DFT results

Task: estimate the r2SCAN-D4/SMD//B3LYP-D4 with 12 explicit outer waters result for the aqueous protolysis reaction [Co(NH₃)₄(H₂O)₂]³⁺ ⇄ [Co(NH₃)₄(OH)(H₂O)]²⁺ + H⁺ (remark: the same calculation in ωB97M-V/SMD missed its lab check; the method's mean absolute error on like measurements is 2.6 log units).
Answer: −log Ka at 25 °C 2.6

Task: estimate the HISS result for nitrogen substituting for oxygen in amorphous gallium zinc oxide with Ga:Zn = 5:1 (at an O site originally bonded to Ga at 1.90 Å, Ga at 1.92 Å, Zn at 2.01 Å, Zn at 2.12 Å) (remark: a learned potential made the glass; not checked against measurements, and a related check on crystals missed; a single hole may be bound too weakly; one site in one model).
Answer: effective correlation energy U_eff -0.36 eV

Task: estimate the PBEsol on HSE06 geometries result for a nitrogen-on-oxygen substitution adjacent to a carbon-on-oxygen substitution in m-hafnium oxide (charge 0, spin 1/2, on the O site with 4 Hf at a mean 2.20 Å and the O site with 3 Hf at a mean 2.08 Å, about C1 symmetry, nucleus: Hf with 6 O at 2.07 to 2.19 Å and 1 N at 2.35 Å, 2.99 Å from the atom with the most spin) (remark: this charge is never the stable one; the isotropic part lacks core polarization).
Answer: A_iso(¹⁷⁷Hf) 41.6 MHz and ¹⁷⁷Hf anisotropic hyperfine parameter b (A∥ = a + 2b) 3.67 MHz

Q: What does CCSD(T)//ωB97X-D3(BJ) give for gaseous Mg(OAc) (name: (acetato)magnesium) (remark: not checked against measurements)?
A: The IE_v is 6.89 eV, the adiabatic ionisation potential (AIP) is 6.71 eV, the electron affinity (vertical) is 0.84 eV, the adiabatic EA is 0.96 eV and the vertical detachment energy of the anion is 1.16 eV.